Simulation summary

| crystal | symmetry | functional | mean distance from Y to its 8 nearest neighbours [Å] |
|---|---|---|---|
| Y2TaNbO8 | P2 | r²SCAN | 2.367 |